DD-r²SCAN gives a Si-on-C antisite (Si_C) in 3C-carborundum (charge-state-specific ground-state geometry) (remark: not checked against measurements) a one third of the trace of the isotropic elastic dipole tensor, Tr(P)/3, in the 0 charge state (positive if the defect expands the lattice) of 22.9 eV. r2SCAN gives Ga-doped ZnO (P63mc, 1.39% of Zn sites substituted, 5.9×10²⁰ cm⁻³) (without spin-orbit coupling, periodic arrangement of neutral dopant atoms, undoped bulk r2SCAN cell dimensions) (remark: not checked against measurements) a valence band edge shift due to doping (lowest split component) of -0.267 eV, a spectral weight in the lowest-energy level arising from valence band edge splitting of 10 %, a doping-induced shift of the second-lowest VBM-derived level of 0.007 eV and a share of the valence-band-edge spectral weight in the second-lowest split level of 86 %. RPBE on r²SCAN geometries predicts that Sc substituting for Ru at the (112) antiphase boundary in ruthenium monoaluminide (#221) (displacement vector 1/2[11-1], after lateral displacement from the ideal structure) (remark: not checked against measurements) has a ΔE_seg (site adjacent to the fault plane, nearest position, negative = segregation favored) of -0.740 eV. HSE06 on r²SCAN geometries predicts that an O atom (bonded to 4 In at 2.08 to 2.48 Å) in amorphous phase of In-Ga-Zn-O with 10:1:1 cation stoichiometry (defect-free, melt-quenched sample 3) (remark: such values missed their lab check; a learned potential made the glass) has a ¹⁷O C_Q of -3.25 MHz. transition-state theory on PBEsol with r²SCAN+rVV10's prefactor predicts that a single Ti adatom on clean AlN(10-10) (remark: the same calculation in r2SCAN+rVV10 missed its lab check on barriers; the adatom is metastable, as it's lower once it enters or rearranges the surface; assumes that the spin changes freely along the path) has a hop frequency per pathway in the easiest direction at 25 °C of 0.00037 s⁻¹, a hop frequency per pathway in the easiest direction at 100 °C of 0.72 s⁻¹, a hop frequency per pathway in the easiest direction at 250 °C of 4000 s⁻¹ and a hop frequency per pathway in the easiest direction at 400 °C of 490000 s⁻¹. r²SCAN+rVV10 gives a single Al adatom on bare GaN(10-10) a minimum adatom–N distance in the ground-state adsorption geometry of 1.90 Å, an adatom height at the lowest-energy site, relative to the outermost atom of the clean surface of 1.66 Å, a Bader charge in the most favourable adsorption site of 0.93 e and an absolute Hirshfeld spin moment of the adatom at its most stable site of 0.55 μ_B. PBE0-D3(BJ)//ωB97X-D3(BJ) predicts that the gas-phase ion-pair formation e⁻ + BMe2(PH3) → BMe2⁻ + PH3⁺ + e⁻ (remark: not checked against measurements) has a thermochemical threshold Eth(0 K) of 10.90 eV. transition-state theory on rev-vdW-DF2//r²SCAN+rVV10 gives the reaction Mo(CO)6 → Mo(CO)5* + CO* at a full inhibitor layer of (dimethylamino)trimethylsilane (bound by SiMe3(NMe2) → SiC5H14N* + ½ H2; 2.0 per nm²) on clean molybdenum (110) surface (10 Pa gas pressure, 1.54 nm² cell) (remark: not checked against measurements; from a constrained structure, not a true saddle; its electronic state is in doubt; the inhibitors move aside, over an unknown barrier; the rate leaves out the wait in a deeper state, so may be far too fast; the top may be a constrained point on the way into the layer; with estimated vibrations) a log₁₀ of the net reaction rate per surface site (s⁻¹) at 150 °C, side reactions ignored of -8.5, a log₁₀ of the net reaction rate per surface site (s⁻¹) at 250 °C, side reactions ignored of -7.3 and a log₁₀ of the net reaction rate per surface site (s⁻¹) at 350 °C, side reactions ignored of -6.3. ωB97X-D3(BJ) predicts that gaseous TeHF⁻ (doublet, anion of: fluorohydridotellurium) has a zero-point vibrational energy of 0.180 eV. r²SCAN+rVV10 on rev-vdW-DF2 geometries gives an ordered monolayer of the amine C18H39N (R-NH2 → RNH2*, R = octadecyl) on bare Cu2O(111) (4.84 molecules per nm², 3 per cell) (remark: this kind of calculation missed its lab check; such changes were mostly too negative; a non-stoichiometric surface may be more stable; not every molecule is bonded to the surface; includes a rearrangement of the surface) a work function shift ΔΦ on coating (vacuum-level step, excluding band bending) of -2.59 eV. r2SCAN gives substitutional C on the Al site (C_Al) in sapphire (aluminium oxide) (charge -1, C3 symmetry, local vibrational mode: the only one found about its light atoms) (remark: its lab check passed, but had no case like this; further local modes may be missing) a ¹²C→¹³C isotope shift of the harmonic frequency for the defect's C atom of -28.1 cm-1. PBEsol + Boltzmann transport gives thin melt-quenched TiN film on fcc Al(100) (44×10¹⁸ atoms/m² layer, arithmetic mean of 2 samples, lateral supercell area 128 Å²) (remark: the same calculation in r2SCAN missed its lab check; a learned potential made the layer; so thin a layer can crystallize, which makes the result depend on the cell) a degree of diffuse electron scattering, 1 - p (0 when purely specular) of 0.877 and a dρ/d(1/t) per surface in the thick-film limit of 9.28 μΩ cm nm. HSE06 (relaxed in HSE06) gives an interstitial O2 molecule in 1:2:1 amorphous In-Ga-Zn oxide (ratio In:Ga:Zn) (void-adjacent site average) (remark: a learned potential made the glass; not checked against measurements, and a related check on crystals missed) a (2-/0) charge transition level below the CBM of 0.70 eV, a (1-/0) charge transition level below the CBM of 0.85 eV and a (2-/1-) charge transition level below the CBM of 0.55 eV. HSE06 ΔSCF on r²SCAN geometries gives an O atom (neighbours Ga at 1.82 Å (which has 4 O), Ga at 1.84 Å (4 O), Zn at 1.97 Å (3 O); 2.66 Å from the defect) at an O vacancy (charge 0; the missing O was bonded to 2 Ga and 2 Zn; nearest metals Ga at 1.2 Å, Zn at 1.8 Å, Zn at 1.9 Å, Ga at 2.6 Å and Ga at 2.9 Å) in low-density amorphous InGaZnO4 (5.53 g/cm³) (remark: not checked against measurements; a learned potential made the glass) an O 1s BE shift vs. mean O BE of the defect-free film of 0.79 eV. r2SCAN predicts that InP (F-43m) with Sn on 6.25% of the In sites (1.2×10²¹ cm⁻³) (periodic array of neutral dopants, at the undoped r2SCAN+rVV10 lattice) (remark: the same calculation in HSE06 missed its lab check) has a Δm*_opt/m*_opt due to SOC (rigid-band undoped host, same electron count) of 0.0 %. r²SCAN+rVV10//rev-vdW-DF2 gives Mo(HN(CH3)2)N adsorbed on Mo/N-terminated β-Mo2N(001) (remark: the same calculation in rev-vdW-DF2 missed its lab check; the program warned about an electronic state) an energy of formation from Mo(s), CH4(g), NH3(g) and H2(g) of 1.63 eV.